Simulation summary

Formula	Symmetry	Case	Method	Remark	Result
Mg8Ru3RhIr2Au2	Pm	-	r2SCAN meta-GGA	-	formation energy -0.24 eV/atom
kotulskite (PdTe)	P63/mmc	Ir substituting for Pd, 1 in 16	r2SCAN+SOC	-	substitution energy 0.74 eV
TiSi7C8	Cm, No. 8	neutral missing C atom (site 4 of 8), 32-atom host supercell, chemical potentials taken from the elemental phases	r2SCAN meta-GGA	-	formation energy 4.42 eV
Sc3Pt2(10-10) surface	P-3m1, No. 164	15.7-Å-thick slab	WC	doubtful: it includes the strain energy of another functional's geometry	surface energy 1.82 J/m2